Computed values

* CsCdIBr2 (P4/mmm): DFT-PBEsol (remark: doubtful: the cell and its end members may not have kept one structure) mixing energy relative to CsCdBr3 and CsCdI3 in the Pm-3m structure 9.211 meV atom⁻¹
* Cs2Cd2I5Br (I4/mmm): DFT (LDA) (remark: doubtful: the cell and its end members may not have kept one structure) mixing energy relative to CsCdBr3 and CsCdI3 in the Pm-3m structure 5.670 meV atom⁻¹